First-principles data

The etch step (*NH)2(*O)SiF + HF(g) → (*NH)(*O)SiF2···*NH2 (HF adding across the Si-N back bond; NH in place of two of the site's O neighbours) on OH-terminated α-cristobalite SiO2(101) (4.9 single silanols/nm²) (1.63 nm^2 surface supercell) was studied in transition-state theory on rev-vdW-DF2//r2SCAN+rVV10 (remark: r2SCAN+rVV10 missed its lab check on barriers; a lower path may exist), where its log10 of the reaction rate per free site (s⁻¹) from the gas at 1 Torr and 25 °C equals -3.0, its log10 of the reaction rate per free site (s⁻¹) from the gas at 1 Torr and 250 °C equals -0.8, its log10 of the reaction rate per free site (s⁻¹) from the gas at 1 Torr and 600 °C equals 0.4, its log10 of the surface reaction rate constant in s⁻¹ at 25 °C, from the adsorbed state equals -1.2, its log10 of the surface reaction rate constant in s⁻¹ at 250 °C, from the adsorbed state equals 4.8 and its log10 of the surface reaction rate constant in s⁻¹ at 600 °C, from the adsorbed state equals 8.0.